First-principles data

Within HSE06 on r²SCAN geometries, an O atom (bonded to 1 In and 2 Ga; 2.78 Å from the defect) at an O vacancy holding two H (charge 0; as two H on metals; the missing O was bonded to 3 In and 1 Ga; nearest metals Ga at 1.9 Å, In at 2.3 Å, In at 2.4 Å, In at 2.8 Å and In at 3.6 Å) in low-density a-InGaZnO4 model with ρ = 5.53 g·cm⁻³ (remark: such values missed their lab check; a learned potential made the glass; includes a lasting rearrangement of the glass) is found to have a ¹⁷O quadrupole coupling C_Q (eQV_zz/h) of 5.63 MHz.